{"compound": "KLiH2Te2", "space_group": "Pm", "system": "+0.8% uniaxial strain along [001]", "method": "optB88-vdW", "hole effective mass m_h* harmonically averaged over directions [m0]": 0.796}
{"compound": "Cu2GaAlO4", "space_group": "P-3m1", "system": "-0.5% uniaxial strain along [11-20]", "method": "DFT-PBEsol", "remark": "without LO-TO splitting", "highest-frequency Γ mode without LO–TO splitting [1/cm]": 776}
{"compound": "CdAl2", "space_group": "I4/mmm", "method": "PBE+D3(BJ)", "mean Fermi velocity ⟨v_F⟩ [10⁵ m/s]": 13.40}
{"compound": "Sc2YN3", "space_group": "P-3m1", "system": "(0001) biaxial strain, ε = -4.5%", "method": "DFT-PBEsol", "lattice strain Δd/d_0 of the (0001) planes [%]": 2.209}